compound & symmetry & system & method & remark & result \\
\hline
4H-SiC & P63mc & B on Si's site next to interstitial C, 4H polytype, charge 0, spin 1/2, on the hexagonal site of Si, about Cs symmetry, nucleus: C with 1 C at 1.52 Å and 3 Si at 1.86 to 1.99 Å, 1.52 Å from the atom with the most spin & PBEsol on HSE06 geometries & - & isotropic HFCC for ¹³C -14.9 MHz; anisotropic ¹³C HFC A_aniso (A∥ = A_iso + 2A_aniso) 2.90 MHz; N↑ − N↓ in the atom's Voronoi cell 0.036 electrons \\
C & Fd-3m & substitutional oxygen dopant complexed with a monovacancy, charge 0, spin 1, about C3v symmetry, nucleus: C with 3 C at 1.49 to 1.50 Å, with the most spin, mean of 3 alike & PBEsol on HSE06 geometries & - & isotropic HFCC for ¹³C 113 MHz; anisotropic ¹³C HFC A_aniso (A∥ = A_iso + 2A_aniso) 25.4 MHz; N↑ − N↓ in the atom's Voronoi cell 0.486 electrons \\
alpha-quartz SiO2 & P3221 & C on Si's site next to P on Si's site, charge 0, spin 1/2, about C1 symmetry, nucleus: C with 3 O at 1.35 to 1.37 Å, part of the defect and with the most spin & HSE06 & this charge is never the stable one & isotropic HFCC for ¹³C 482 MHz; anisotropic ¹³C HFC A_aniso (A∥ = A_iso + 2A_aniso) 71.8 MHz; N↑ − N↓ in the atom's Voronoi cell 0.660 electrons; spin-up minus spin-down s occupation in the atom's PAW sphere 0.073 electrons; PAW-sphere p spin population of the atom 0.351 electrons \\